LiNbTe$_{2}$ (#194) by r2SCAN, Reuss's bound at 300 K -> r2SCAN Reuss-averaged bulk modulus at 300 K 49 GPa
LiGeAsTe$_{3}$ (#156) by r2SCAN, of the electrons alone, at long wavelengths -> double refraction 1.837, optical refractive index 5.350
Hf$_{3}$Nb$_{2}$Si$_{3}$ (#193) by r²SCAN -> net spin moment 0.00 μB/atom
LaTcN$_{2}$ (#123) by GGA-PBE -> net spin moment 0.00 μB/atom
ordered Mg$_{0.4}$Zn$_{0.6}$Se$_{0.2}$S$_{0.8}$ (#119) by derived from HSE06 and from r2SCAN's bands fitted to HSE06's (with spin-orbit coupling) -> calculated band-gap energy (incl. SOC) 3.40 eV
WTcRuGa (#216) by GGA-PBEsol -> phonon-limited resistivity along the most conductive direction at 300 K 20.77 μΩ-cm, ratio of the resistivity along the least conductive direction to that along the most conductive 1.00, resistivity due to phonon scattering at 77 K, calculated with Ziman's formula 2.96 μΩ-cm, phonon-limited TCR at 300 K 0.37 % per K, Drude relaxation time at 300 K 21.1 fs, plasma frequency (PBEsol) 3.34 eV
Ga6PbSi4 (R-3c) by r²SCAN -> spectral bandwidth of optical hyperbolicity 0.00 eV, C* 0.00, L* value 92, a* 0.00, CIE b* 0.00, minimum plasma frequency over polarization directions 4.70 eV
SrPd$_{2}$P$_{2}$ (#139) by r²SCAN -> density ρ 6.82 g/cm3, energy relative to competing phases 6 meV atom⁻¹, crystal binding energy relative to isolated atoms 4.26 eV atom⁻¹, electronic density of states at the Fermi level N(E$_{F}$) 0.36 per eV per atom